DFT results

| formula | symmetry | case | theory | result |
|---|---|---|---|---|
| ScSn₃(0001) | P6₃/mmc | 5.6 Å film | r2SCAN | surface energy σ 0.37 J m-2 |
| W (tungsten) | - | film with its surfaces parallel to the (110) planes, about 11 Å thick, with Ta for the outermost W | WC | workfunction 4.93 eV |
| BiSbTe3 | C2/m | sheet, 1 layer | PBE+D3 | electron affinity χ 4.36 eV |
| NiAl (nickel monoaluminide) | - | film with its surfaces parallel to the (110) planes, about 10 Å thick, with In for the outermost Al | PBEsol | nearest-neighbor distance averaged over all atoms 2.449 Å; separation of the outermost nuclei along the surface normal 9.052 Å; distance from a substituted site to the nearest host atom in the film 2.553 Å |